Computed values

When the gas-phase protolysis Sc(Me-amd)3 + N2H4 → Sc(Me-amd)2(NH2NH) + HMe-amd (HMe-amd: N,N'-dimethylacetamidine, Me-amd: N,N'-dimethylacetamidinate) is calculated with ωB97X-D3(BJ), the Sc-N distance (new bond in the first product) is 2.00 Å, the Sc-N Mayer bond order (new bond in the first product) is 1.03, the Hirshfeld charge on the Sc in the first product is 0.52 e, the H-N distance (new bond in the second product) is 1.00 Å and the H-N Mayer bond order (new bond in the second product) is 0.97.